Computed values

freestanding Hf₀.₅Zr₀.₅O₂ membrane with (111) faces and 5 cation layers, derived from the polar oIII polymorph (Pca2_1), polar along c, Hf and Zr ordered in alternate layers, after adsorption of 1 H₂O on each face of the 45 Å² cell by r²SCAN on r²SCAN+rVV10 geometries (remark: not checked against measurements; sensitive to the arrangement of H) -> vacuum level at the polarization's positive face minus that at its negative face -1.74 eV
freestanding ZrO₂ membrane with (111) faces and 5 cation layers, derived from the polar oIII polymorph (Pca2_1), polar along c, each face carrying 3 H₂O per 46 Å² cell, with 1 H⁺ fewer on the positive face and 1 more on the negative face by r²SCAN+rVV10 (remark: not checked against measurements; sensitive to the arrangement of H) -> vacuum level at the polarization's positive face minus that at its negative face -0.43 eV, change in ionisation energy from the bare film (from the bulk band edge, mean of both faces) -1.41 eV
freestanding HfO₂ membrane with (011) faces and 6 cation layers, derived from the polar oIII polymorph (Pca2_1), spontaneous polarization along c, positive termination takes up 1 OH⁻ and negative termination 1 H⁺, both per 37 Å² by PBEsol on r²SCAN+rVV10 geometries (remark: not checked against measurements; sensitive to the arrangement of H) -> vacuum level at the polarization's positive face minus that at its negative face 1.05 eV